First-principles data

1. the reaction Al(C2H5)3Cl* → Al(C2H5)2Cl* + C2H5* on Al/Ni-terminated NiAl(110): optB88-vdW//rev-vdW-DF2 (remark: the same calculation in rev-vdW-DF2 missed its lab check) barrier height from the adsorbed reactant to the transition state 0.49 eV
2. the reaction CH3CH(CH3)CH3* → CH3C(CH3)CH3* + H* on Ru(10-11): rev-vdW-DF2 (remark: this method missed its lab check) barrier height from the adsorbed reactant to the transition state 0.67 eV, E_TS − E(gas-phase reactant) 0.11 eV
3. reaction Ni(CH3NC(CH3)NCH2)* → Ni* + CH3NC(CH3)NCH2* on Ni-terminated δ-Ni2Si(100) (axes b < a < c): optB88-vdW//rev-vdW-DF2 (remark: the same calculation in rev-vdW-DF2 missed its lab check) barrier height from the adsorbed reactant to the transition state 0.29 eV
4. dissociation of adsorbed CHCHC(C)O into adsorbed CCHC(C)O and H on Mo(321): optB88-vdW//rev-vdW-DF2 (remark: the same calculation in rev-vdW-DF2 missed its lab check) barrier height from the adsorbed reactant to the transition state 0.55 eV
5. SiHN(CH3)2(a) → SiN(CH3)2(a) + H(a) on CoSi(100)-Co/Si: rev-vdW-DF2 (remark: this method missed its lab check) barrier height from the adsorbed reactant to the transition state 0.36 eV
6. Al(C2H5)2F* -> Al(C2H5)2* + F* on γ-TiAl(110) with Al termination: r²SCAN+rVV10//rev-vdW-DF2 (remark: the same calculation in rev-vdW-DF2 missed its lab check; the slab's lower magnetic state isn't used; a reactant or product has no intact minimum) barrier height from the adsorbed reactant to the transition state 0.60 eV, E_TS − E(gas-phase reactant) -1.26 eV
7. the reaction SiH3I* → SiH3* + I* on Si-terminated C54-TiSi2(111) precovered with 15.4 Si per nm², 1.36 nm² cell: RPBE//rev-vdW-DF2 (remark: the surface itself rearranges; the layer is metastable; the reactant is unbound in this method, so this means little) barrier height from the adsorbed reactant to the transition state 0.44 eV
8. reaction HCl* → Cl* + H* on Si-terminated tetragonal MoSi2(112) precovered with 3.2 Cl per nm², surface cell area 1.24 nm²: r²SCAN+rVV10//rev-vdW-DF2 (remark: the same calculation in rev-vdW-DF2 missed its lab check on clean surfaces' barriers) barrier height from the adsorbed reactant to the transition state 0.37 eV, reverse barrier referenced to the products adsorbed separately 1.56 eV, ΔΔE_TS (covered − clean, each vs. gas phase) 0.05 eV
9. the reaction cyclo[CH2CH2CH2CH2CH2CH2]* → cyclo[CH2CH2CH2CH2CH2CH]* + H* on Si-terminated TiSi(210) (axes b < c < a): r²SCAN+rVV10//rev-vdW-DF2 (remark: the same calculation in rev-vdW-DF2 missed its lab check) barrier height from the adsorbed reactant to the transition state 1.23 eV, E_TS − E(gas-phase reactant) 0.60 eV
10. the reaction Mo((CH3)3CN)2(N(CH3)2)2(NH2)* → Mo((CH3)3CN)2(N(CH3)2)(NH2)* + N(CH3)2* on Mo/N-terminated β-Mo2N(001): rev-vdW-DF2 (remark: this method missed its lab check) barrier height from the adsorbed reactant to the transition state 0.18 eV
11. surface decomposition of AlClI2* to AlClI* + I* on the Al termination of θ-CuAl2(001): optB88-vdW//rev-vdW-DF2 (remark: the same calculation in rev-vdW-DF2 missed its lab check) barrier height from the adsorbed reactant to the transition state 0.19 eV, E_TS − E(gas-phase reactant) -2.01 eV
12. the reaction OSiO* → SiO* + O* on Ir(211): RPBE//rev-vdW-DF2 barrier height from the adsorbed reactant to the transition state 1.23 eV
13. the reaction CHCHCHCC* → C2H2* + CHCC* on Si-terminated NbSi2(10-12): r²SCAN+rVV10//rev-vdW-DF2 (remark: the same calculation in rev-vdW-DF2 missed its lab check; the barrier may be far too high, as the path may not begin at the reactant's lowest pose) barrier height from the adsorbed reactant to the transition state 1.77 eV
14. reaction Al(CH3CH(CH2)CH3)(EtCp)* → Al(EtCp)* + CH3CH(CH2)CH3* on Al/Ir-terminated IrAl(110): r²SCAN+rVV10//rev-vdW-DF2 (remark: the same calculation in rev-vdW-DF2 missed its lab check; a much lower path may exist) barrier height from the adsorbed reactant to the transition state 1.83 eV
15. CH2NCH* → CH2NC* + H* on the N-terminated ε-TaN(10-11) surface: rev-vdW-DF2 (remark: this method missed its lab check; the barrier may be too low, as DFT didn't follow the whole path) barrier height from the adsorbed reactant to the transition state 1.22 eV
16. CH3CH2OH* → CH3CHOH* + H* on Rh(111) already carrying 6.0 × 10¹⁴ Cl adatoms/cm², surface cell area 1.01 nm²: optB88-vdW//rev-vdW-DF2 (remark: the same calculation in rev-vdW-DF2 missed its lab check on clean surfaces' barriers) barrier height from the adsorbed reactant to the transition state 0.89 eV, reverse barrier referenced to the products adsorbed separately 0.55 eV, ΔΔE_TS (covered − clean, each vs. gas phase) -0.02 eV